compound  symmetry  case  functional  avg. 1NN radial relaxation around the defect (+ outward, − inward) [Å]  largest displacement of a host atom [Å]
Ge2HfTiO6  R3m  neutral Ge vacancy (site 2 of 2), 40-atom supercell  r²SCAN  0.292  0.818
Fe3PtNi4  I4/mmm  neutral Ni vacancy, 32-atom cell  r²SCAN  -0.020  0.068
Pb2Sn2SeTe3  P1  neutral Te vacancy (site 2 of 3), 32-atom cell  PBEsol  -0.099  0.249
Cs2PdHgBr6  I4/mmm  neutral Hg on the Cs site, 40-atom supercell  r²SCAN  -0.121  0.310
ScGaAl4N6  P3m1  neutral Al vacancy (site 4 of 4), 36-atom supercell  r²SCAN  0.309  0.343
In3AlN4  Pc  neutral N vacancy (site 3 of 4), 32-atom supercell  r²SCAN  0.009  0.312
Y2TaPt9  P4/mmm  neutral Ta-on-Pt antisite (site 4 of 4), 24-atom cell  r²SCAN  0.005  0.129
Y2Co2Ga  P4/mbm  neutral Y vacancy, 30-atom supercell  r²SCAN  -0.210  0.584
Ag5InF8  I-4  neutral Ag vacancy (11-fold site), 28-atom supercell  r²SCAN  -0.015  0.829
Mg2CdZn3S6  Cm  neutral S vacancy (next to 4 Zn), 24-atom supercell  HSE06  -0.080  0.704
CaPdAlSi2  I-4m2  neutral Si vacancy, 45-atom supercell  r²SCAN  -0.167  0.491
Ta2W3S9Se  R3m  neutral W vacancy (site 2 of 3), 45-atom cell  r2SCAN+rVV10  0.045  0.339
Co3CuAl2  P4mm  neutral Cu vacancy, 24-atom cell  PBEsol  -0.054  0.139
NbPtGe  P-6m2  neutral Ge on the Nb site, 36-atom supercell  r²SCAN  0.027  0.199
CuGa2Te4  P-42m  neutral Ga-on-Cu antisite, 28-atom cell  r²SCAN  0.077  0.105
Pt4Sn  C2/c  neutral Pt vacancy (11-fold site), 30-atom supercell  r²SCAN  -0.050  0.180
Ga3AlP3Sb  Amm2  neutral Al on the P site (next to 4 Ga), 32-atom supercell  r²SCAN  0.063  0.135
Ta2V3Co  R-3m  neutral Co-on-V antisite, 24-atom cell  r²SCAN  -0.033  0.065
Pb2CdSe3  P-3m1  neutral Se vacancy (next to 6 Pb), 24-atom supercell  HSE06  -0.092  0.092
ZrTiSiGe  Pm  neutral Ti vacancy (7-fold site), 32-atom supercell  r²SCAN  -0.060  0.111
Hf2TiNi4Si4  Immm  neutral Si vacancy (next to 2 Hf, 6 Ni and 1 Ti), 33-atom supercell  r²SCAN  -0.047  0.116
Y2Ni3ZnGa4  P-4m2  neutral Ni on the Y site, 30-atom supercell  r²SCAN  -0.022  0.178
Zr2TiMo3N6  P312  neutral Mo vacancy (site 1 of 3), 36-atom cell  r²SCAN  0.097  0.316
BaCoGa4  Pmma  neutral Ga vacancy (7-fold site), 24-atom supercell  r²SCAN  -0.041  0.219
Cd5Hg2Te7  Cm  neutral Hg vacancy (site 1 of 2), 42-atom supercell  r²SCAN  -0.233  0.250
In6P3AsSb2  Pm  neutral As on the In site (site 4 of 6), 24-atom supercell  r²SCAN  -0.023  0.163
Ba2PdCuAl6  R-3m  neutral Al vacancy, 40-atom supercell  r²SCAN  -0.041  0.171
TiMo3Se4Te4  P3m1  neutral Mo vacancy (site 2 of 3), 36-atom supercell  r2SCAN+rVV10  0.067  0.235
Ca3Pd8Au  Cm  neutral Ca vacancy (next to 3 Au, 1 Ca and 12 Pd), 36-atom cell  r²SCAN  -0.101  0.697
Sc2CoGa  P4/mmm  neutral Sc on the Co site, 32-atom supercell  r²SCAN  0.157  0.159
SrUSe2O8  P-1  neutral O vacancy (site 8 of 8), 24-atom supercell  PBEsol  0.242  0.305
Tl3BO3  P63/m  neutral O vacancy, 28-atom supercell  r²SCAN  0.012  0.296